Computed values

mBEEF run on Fr₅HF₄ [I4/m] (remark: doubtful) finished: direction-averaged hole mass mh (harmonic mean) = 1.674 mₑ
HSE06 hybrid DFT run on CdHg3SeS2Te [Cm] finished: direction-averaged hole mass mh (harmonic mean) = 0.103 mₑ, energy relative to the composition-weighted average of CdHg₃Se₃Te and CdHg₃S₃Te in their R3m forms = 2.583 meV/atom
r2SCAN meta-GGA run on CsRbIBr [Imm2] finished: direction-averaged hole mass mh (harmonic mean) = 1.453 mₑ, highest Γ-point phonon frequency of the simulation cell = 88.37 cm-1, energy relative to the composition-weighted average of CsRbBr₂ and CsRbI₂ in their P6̄m2 forms = 9.387 meV/atom
r2SCAN meta-GGA run on Zr₅SiN₈ [R3̄m] (remark: doubtful) finished: direction-averaged hole mass mh (harmonic mean) = 0.618 mₑ
r2SCAN meta-GGA run on KY2NbO6 [C2/m] (remark: doubtful) finished: direction-averaged hole mass mh (harmonic mean) = 1.865 mₑ
AM05+U run on Cd₃ZnSTe₃ [R3m] finished: direction-averaged hole mass mh (harmonic mean) = 0.148 mₑ
rVV10 run on ScBi2AsSe4Te2 [Cm] (remark: doubtful) finished: direction-averaged hole mass mh (harmonic mean) = 0.404 mₑ
TASK run on Mg4BiAsN6 [Cm] (remark: doubtful) finished: direction-averaged hole mass mh (harmonic mean) = 1.536 mₑ
DFT-LDA run on CsTlK₂I₄ [P2/m] (remark: doubtful) finished: direction-averaged hole mass mh (harmonic mean) = 1.623 mₑ
SOGGA run on RbCsPtF₆ [P312] finished: direction-averaged hole mass mh (harmonic mean) = 7.434 mₑ
optB86b-vdW run on Pb₂CaMoO₆ [C2/m] finished: direction-averaged hole mass mh (harmonic mean) = 0.780 mₑ
r2SCAN meta-GGA run on Ca₂CN₂I₂ [C2/m] (remark: doubtful) finished: direction-averaged hole mass mh (harmonic mean) = 0.877 mₑ